Formula & Symmetry & Method & d_min(H-H) [Å] & Shortest H-Sc interatomic distance [Å] & d_min(Sc-Sc) [Å] \\
\hline
fluorite-type ScH2 & Fm-3m & rev-vdW-DF2 & 2.378 & 2.059 & 3.363 \\